{"compound": "cubic BaZrO3(100)/hexagonal CdS(10-10) junction", "method": "r2SCAN+rVV10", "ideal work of separation (W_sep) [J/m2]": 0.752, "d_min (film–substrate) [Å]": 2.24, "dipole-induced potential shift at the interface [eV]": -1.17}
{"compound": "tetragonal ZnSnP2(110)/cubic Si(110) interface", "method": "r2SCAN+rVV10 with HSE06 band edges", "hole barrier from ZnSnP2 into Si [eV]": -0.203, "electron barrier from Si into ZnSnP2 [eV]": 0.398}
{"compound": "trigonal BaMg2P2(0001)/zinc-blende ZnTe(110) interface, fit 4", "method": "r2SCAN+rVV10 with HSE06 band edges", "hole barrier from BaMg2P2 into ZnTe [eV]": 0.220, "electron barrier from ZnTe into BaMg2P2 [eV]": -0.0578}
{"compound": "zircon-type NbBO4(100)/tetragonal CuGaSe2(101) junction", "method": "r2SCAN+rVV10", "ideal work of separation (W_sep) [J/m2]": 0.409, "d_min (film–substrate) [Å]": 1.96, "dipole-induced potential shift at the interface [eV]": -0.0117}
{"compound": "monolayer PtSe2 on Cd(10-10)", "method": "r2SCAN+rVV10", "ΔE_vac on adding the sheet [eV]": 0.612}
{"compound": "rhombohedral CdCl2(0001) contacted by cubic LaTe(100)", "method": "r2SCAN+rVV10 with HSE06 band edges", "remark": "this method failed a lab check: a barrier's change between two metals on one substrate", "n-type Schottky barrier height [eV]": 0.0859, "p-type Schottky barrier height [eV]": 4.78}
{"compound": "half-Heusler YNiSb(110)/tetragonal RbAgO(101) junction", "method": "r2SCAN+rVV10", "ideal work of separation (W_sep) [J/m2]": 1.30, "d_min (film–substrate) [Å]": 2.06, "dipole-induced potential shift at the interface [eV]": 2.70}
{"compound": "monoclinic YNbO4(22-1)/tetragonal Cs2HgO2(101) interface", "method": "r2SCAN+rVV10 with HSE06 band edges", "hole barrier from YNbO4 into Cs2HgO2 [eV]": -1.60, "electron barrier from Cs2HgO2 into YNbO4 [eV]": 0.179}